First-principles data

- cyclo[C(CH₂CH₃)CH₂CH₂CHCHCH]* + * → cyclo[C(CH₂CH₃)CH₂CHCHCHCH]* + H* over Ru(101̄5): rev-vdW-DF2 C–H distance in the transition state, breaking bond 1.44 angstrom, magnitude of the TS imaginary frequency with the slab atoms held fixed 626 cm-1, net Bader charge of the adsorbate at the transition state -0.27 e, ΔZPE‡ (forward) -0.14 eV